Simulation summary

Crystal & System & Method & Remark & Result \\
\hline
atomic S on the N-terminated ε-TaN(10-11) surface & 1.2 S atoms/nm², most stable site & rev-vdW-DF2 & this method missed its lab check on pure metals & E$_{ads}$(S) vs. H$_{2}$S(g) − H$_{2}$(g) (exothermic if < 0) -3.08 eV \\
atomic Cl on the Si-terminated PtSi(011) surface & axes b < a < c, 1.3 Cl atoms/nm², most stable site & r2SCAN+rVV10 on rescaled rev-vdW-DF2 geometries & the same calculation in rev-vdW-DF2 missed its lab check on pure metals & E$_{ads}$ of Cl vs. HCl(g) − ½ H$_{2}$(g), negative if exothermic -1.71 eV \\
H-covered InN(0001)-2×2 with N adatoms & reaction AlCH3(g) → AlCH3* (adsorption of a growth species), 1.30 nm² cell & RPBE//r2SCAN+rVV10 & not checked against measurements; a bond of the slab itself opens & adsorption energy E$_{ads}$ (negative if bound) -2.76 eV \\
single CH$_{4}$ on free-standing 1L h-BN (one molecule) with a 13-atom vacancy of the three hexagons about one B, each of the 9 rim atoms bonded to one H & - & rev-vdW-DF2 on r2SCAN+rVV10 geometries & r2SCAN+rVV10 missed its lab check on the few such cases measured & adsorption energy (in its physisorption well on the way out, negative if bound) -0.179 eV; adsorption energy (in its physisorption well on the way in, negative if bound) -0.173 eV \\
one O2 molecule on free-standing monolayer 1H-MoS2 with a vacancy of one Mo and three of its S neighbours (cut from the upper face) & - & rev-vdW-DF2 on r2SCAN+rVV10 geometries & r2SCAN+rVV10 missed its lab check on the few such cases measured; the defect has reconstructed, with an atom moved to another site; the molecule can also react with the sheet & energy of the upper-side physisorbed state relative to the separated gas and sheet, negative if bound -0.153 eV \\
atomic F on the Ni-terminated δ-Ni2Si(100) surface & axes b < a < c, 1.9 F atoms/nm², most stable site & r2SCAN+rVV10 on rescaled rev-vdW-DF2 geometries & the same calculation in rev-vdW-DF2 missed its lab check on pure metals; the clean slab may be magnetic & E$_{ads}$ of F vs. HF(g) − ½ H$_{2}$(g), negative if exothermic -0.94 eV \\
single Ar atom on free-standing monolayer 1H-MoS$_{2}$ with two S vacancies, one per face, as close together as possible & - & RPBE-D3(0) on r2SCAN+rVV10 geometries & r2SCAN+rVV10 missed its lab check on the few such cases measured & adsorption energy E$_{ads}$ in the physisorbed state (negative when bound) -0.134 eV \\